| Crystal | Space group | Case | Functional | Remark | Result |
|---|---|---|---|---|---|
| PtCu3 | R-3m | - | SevenNet-l3i5 (machine-learned potential) | - | atomic volume 13.2 A^3/atom |
| Sc2Ga2AlN5 | I4mm | - | MACE-MPA-0 (machine-learned potential) | - | atomic volume 10.4 A^3/atom |
| trigonal Mn3BiCu2O8 | P31c | - | PBE+U | - | atomic volume 12.4 A^3/atom |
| rhombohedral ordered CdSe0.5Te0.5 | R3m | under biaxial strain of -2% in the (0001) plane | GGA-PBE | - | energy relative to the unstrained structure 5.903 meV per atom; avg. in-plane stress (+ = tension) -1.461 GPa |
| rhombohedral LuSeF | R-3m | - | PW91 | - | calculated band gap 1.60 eV |
| tetragonal BiFe2KAs | I4mm | - | r²SCAN | doubtful: it includes the strain energy of another functional's geometry | ΔE_f -0.07 eV atom⁻¹ |
| rhombohedral GaBP2 | R3m | under biaxial strain of -0.8% in the (0001) plane | GGA-PBE | without LO-TO splitting | highest Γ-point phonon frequency 712 cm-1 |
| trigonal Al3P2As | P3m1 | -1.2% uniaxial strain parallel to [0001] | GGA-PBE | - | atomic volume 21.6 A^3/atom |